{"formula": "SrZn2Bi2", "sg": "No. 164", "xc": "DFT (r2SCAN)", "average DOS within approximately ±0.2 eV of the Fermi level [states/eV per atom]": 0.053}
{"formula": "Sc4Pt3", "sg": "No. 166", "xc": "hybrid DFT (HSE06)", "average DOS within approximately ±0.2 eV of the Fermi level [states/eV per atom]": 0.305}
{"formula": "Al4BNAs4", "sg": "R3m", "case": "on the lattice of Al4BNP4", "xc": "DFT-PBEsol", "average DOS within approximately ±0.2 eV of the Fermi level [states/eV per atom]": 0.078}
{"formula": "CaSc2Pd3", "sg": "No. 123", "xc": "DFT-PBEsol", "average DOS within approximately ±0.2 eV of the Fermi level [states/eV per atom]": 0.601, "G_Hill [GPa]": 30.46, "VRH-averaged elastic modulus E [GPa]": 82.13, "C11 [GPa]": 118.1, "C12 [GPa]": 84.38, "C13 [GPa]": 68.63}
{"formula": "TiVGe", "sg": "I4/mmm", "xc": "r2SCAN-L", "average DOS within approximately ±0.2 eV of the Fermi level [states/eV per atom]": 0.562}
{"formula": "BaSr2Mg", "sg": "No. 99", "case": "on the lattice of BaSr2Zn", "xc": "WC", "average DOS within approximately ±0.2 eV of the Fermi level [states/eV per atom]": 1.090, "⟨v_F⟩ [10⁵ m/s]": 2.496}
{"formula": "Zr2MoB6", "sg": "No. 191", "xc": "LDA (VWN)+SOC", "average DOS within approximately ±0.2 eV of the Fermi level [states/eV per atom]": 0.433}
{"formula": "HfScSi", "sg": "No. 46", "xc": "DFT (LDA)", "average DOS within approximately ±0.2 eV of the Fermi level [states/eV per atom]": 1.168}